Simulation summary

Formula  Symmetry  Case  Functional  Remark  Result  experimental value
C10H15N3O8  P1  -  rVV10  doubtful  hole effective mass (harmonic mean over directions) 5.225 m0  -
MgZnS2  R3m  -  PBEsol  without LO-TO splitting  highest-frequency Γ mode without LO–TO splitting 388 cm^-1  -
BeCdSnO<sub>4</sub>  I-4, no. 82  -  TM  -  mean atomic volume 13.3 Å³/atom  -
TiPt<sub>2</sub>S<sub>5</sub>Se  P3m1, no. 156  -1% biaxial strain in the (0001) plane  rev-vdW-DF2  -  computed E<sub>g</sub> 0.00 eV  -
In<sub>2</sub>Ga<sub>3</sub>Al<sub>3</sub>As<sub>8</sub>  P3m1, no. 156  -1.6% biaxial strain in the (10-10) plane  HSE06  -  computed E<sub>g</sub> 1.13 eV  -
AuNCO  Pm  -  r2SCAN+rVV10  -  median energy of optical transitions 3.838 eV  -
InSiTe<sub>3</sub>  P-31m, no. 162  -  LDA  -  computed E<sub>g</sub> (direct) 0.611 eV  -
Si<sub>6</sub>C<sub>5</sub>Sn  P3m1, no. 156  at 1 GPa  r2SCAN+rVV10  -  lattice parameter a 2.931 Å; cell length c 20.23 Å; crystallographic density D<sub>x</sub> 3.832 g/cm3; average nearest-neighbour interatomic distance 1.914 Å; d<sub>min</sub>(Sn–first shell) 2.693 Å; distance from Sn to its farthest first-shell neighbor 2.931 Å  -
Cd<sub>3</sub>Hg<sub>2</sub>S<sub>4</sub>Se  I-4m2, no. 119  -  v2-sregTM  -  average electron effective mass 0.06 m0  -
MgMn2SSe2  Imm2  on the lattice of MgZn2SSe2  LDA  -  computed E<sub>g</sub> 0.00 eV  -
AgPd<sub>2</sub>Zn  P4/mmm, no. 123  started as P4/mmm  PET-MAD-S 1.6 (machine-learned potential)  -  lowest ω<sub>opt</sub>(Γ) (< 0 if imaginary) 106.4 cm^-1  -
Cr5NiSe8  P2/m  -  PET-OMat-S (machine-learned potential)  -  mean atomic volume 19.2 Å³/atom  -
Cu2ZnSiTe4  P1  -  PBE0  doubtful: it includes the strain energy of another functional's geometry  relative energy E<sub>rel</sub> (reference: I-42m ordering) 6.052 meV atom⁻¹  -
Sr2Hg2InGa5  C2  -  PBEsol  without LO-TO splitting  highest-frequency Γ mode without LO–TO splitting 206 cm^-1  -
ordered IrGa<sub>0.2</sub>Al<sub>0.8</sub>  P4/mmm, no. 123  -  PET-OMat-S (machine-learned potential)  -  Voigt–Reuss–Hill shear modulus 88.00 GPa; polycrystalline Young's modulus (Hill) 233.4 GPa; C11 308.8 GPa; C12 178.6 GPa; C13 186.2 GPa; C33 294.9 GPa  -
Li<sub>2</sub>MgCdAs<sub>2</sub>  P-4m2, no. 115  -  PBEsol  -  mean atomic volume 19.8 Å³/atom  -
zinc-blende ZnSe  F-43m  -  Stillinger-Weber (force field)  -  bulk elastic modulus 63 GPa  bulk modulus 61.8 GPa
CrCo7  P4/mmm  +3% biaxial strain in the (001) plane, other dimensions held  MEAM (force field)  -  ΔE vs. the undeformed cell 25.48 meV atom⁻¹; avg. in-plane stress (+ = tension) 11.43 GPa  -
Sc<sub>5</sub>InN<sub>6</sub>  P4/mmm, no. 123  -  HSEsol  -  computed E<sub>g</sub> (direct) 1.087 eV  -
C<sub>2</sub>H<sub>8</sub>N<sub>2</sub>  P2<sub>1</sub>/c, no. 14  -  rVV10  -  average electron effective mass 0.62 m0  -
NiPtOCl<sub>2</sub>  C2/c, no. 15  -  PBEsol+DMFT  -  max. long-lived d moment (PM state) 1.841 μ_B; largest equal-time local magnetic moment of any d shell 1.885 μ_B  -
CuMoO<sub>4</sub>  Cmcm, no. 63  +2.4% uniaxial strain along [100]  PBEsol  -  maximum local spin moment 0.609 μ_B; ΔE vs. the undeformed cell 3.497 meV atom⁻¹; uniaxial normal stress (compression negative) 3.747 GPa  -
Ru<sub>6</sub>In<sub>5</sub>Sn  Cmmm, no. 65  -2% biaxial strain in the (001) plane  PBEsol  -  mean atomic volume 15.9 Å³/atom  -
ZrSiTe  -  2D sheet, +3% uniaxial strain along a shortest lattice vector  r²SCAN  -  average nearest-neighbour interatomic distance 2.802 Å; vertical distance between the top and bottom atoms 7.002 Å; d<sub>min</sub>(Si–first shell) 2.630 Å; distance from Si to its farthest first-shell neighbor 2.841 Å; transverse in-plane strain ε<sub>trans</sub> -0.408 %  -
SrPbOSe<sub>2</sub>  Pnma, no. 62  -  HSE06  doubtful: the gap is so narrow that the bands may be crossed or inverted  computed E<sub>g</sub> 0.09 eV  -
AuSbAs  P2<sub>1</sub>3, no. 198  -  WC  -  density of states within about 0.4 eV of the Fermi energy 0.396 states/eV per atom  -
Cd<sub>3</sub>GeO<sub>4</sub>  P1, no. 1  -  r²SCAN  -  enthalpy of formation -1.28 eV atom⁻¹  -
Sn<sub>3</sub>Te<sub>4</sub>  R-3m, no. 166  +1.5% biaxial strain in the (0001) plane  LDA  -  mean atomic volume 31.2 Å³/atom  -
Ba<sub>2</sub>CdN<sub>2</sub>  I4/mmm, no. 139  -  PBEsol  -  computed E<sub>g</sub> (direct) 0.346 eV  -
C2H6Hg2O6S2  C2/c  at 3 GPa  rVV10  -  average electron effective mass 0.63 m0  -
tetragonal Rh6CrLu  P4/mmm, #123  -  r²SCAN  -  C33 339.0 GPa; C44 138.8 GPa; Voigt-Reuss-Hill Poisson ratio ν<sub>VRH</sub> 0.271; longitudinal wave speed c<sub>L</sub> in a polycrystal 5.658 km/s; polycrystalline shear wave velocity 3.170 km/s; Debye temperature from elastic wave velocities 431.7 K  -
Y<sub>2</sub>HfScZn<sub>12</sub>  P-6m2, no. 187  -  r²SCAN  -  enthalpy of formation -0.30 eV atom⁻¹  -